With DFT-PBEsol, we obtain for a FeCo4Ga5(101) slab in #123 (11.1-Å-thick slab) a density of states within about 0.2 eV of the Fermi energy of 0.728 states/eV per atom, a spin polarization near the Fermi level of -21.65 % and a largest single-site spin moment (m_max) of 2.109 Bohr magnetons.

Calculations on Zr3Sn in #221 with WC yield a density of states within about 0.2 eV of the Fermi energy of 1.283 states/eV per atom and a mean magnitude of the group velocity on the Fermi surface of 2.987 10⁵ m/s.

Calculations on a thin film exposing the (001) face of CoNi2Al2 (thickness: approx. 7 Å, indexing: ordered cell, substitution: Cu for outermost Ni) with DFT (r2SCAN) yield a density of states within about 0.2 eV of the Fermi energy of 0.348 states/eV per atom, a spin polarization near the Fermi level of 34.21 % and a largest single-site spin moment (m_max) of 0.498 Bohr magnetons.

With DFT-PBEsol, we obtain for a TiCo3(100) slab in #139 (3.6-Å-thick slab) a density of states within about 0.2 eV of the Fermi energy of 1.584 states/eV per atom, a spin polarization near the Fermi level of -46.88 % and a largest single-site spin moment (m_max) of 1.185 Bohr magnetons.

With hybrid DFT (HSE06), we obtain for a Ni2AgCu5(110) slab in #25 (6.2-Å-thick slab) a density of states within about 0.2 eV of the Fermi energy of 0.300 states/eV per atom.

With hybrid DFT (HSE06), we obtain for a SrRh2(10-10) slab in #194 (9.3-Å-thick slab) a density of states within about 0.2 eV of the Fermi energy of 0.582 states/eV per atom.

With DFT-PBEsol, we obtain for L21 MgNi2Sb a density of states within about 0.2 eV of the Fermi energy of 0.421 states/eV per atom and a mean magnitude of the group velocity on the Fermi surface of 6.309 10⁵ m/s.

Calculations on a Sc5SeS5(010) slab in #2 (5.5-Å-thick slab) with hybrid DFT (HSE06) yield a density of states within about 0.2 eV of the Fermi energy of 0.286 states/eV per atom.